We ran LDA on monoclinic SnWO5 [C2] (+3% uniaxial strain along [010], other dimensions held) (remark: doubtful) and found that its electron effective mass m* is 1.38 m0.
We ran r²SCAN on tetragonal ScNi5In2 [I4/mmm] (on the lattice of ScPd5In2) and found that its DOS near E_F (about ±0.2 eV) is 0.689 states/eV per atom.
We ran PBEsol on Hf3Sc3Ru4Ir2 [P4/mmm] and found that its average volume per atom is 16.3 Å^3/atom.
When tetragonal Y2SiMoO8 [I-4] is calculated with PBEsol, the average volume per atom is 11.4 Å^3/atom.
We ran PBEsol on CrPt [Pmma] (-2% biaxial strain in the (001) plane) and found that its average volume per atom is 12.9 Å^3/atom.
We ran PBEsol on cubic WMg6 [Fm-3m] and found that its bulk modulus K is 56 GPa.
We ran HSE06 on Hg7Se5Te2 [R3m] (-0.75% biaxial strain in the (0001) plane) and found that its calculated band-gap energy is 0.00 eV.
When C18H8N4O2 [C2/m] (-1% uniaxial strain along [100]) is calculated with rVV10, the calculated band-gap energy is 1.42 eV.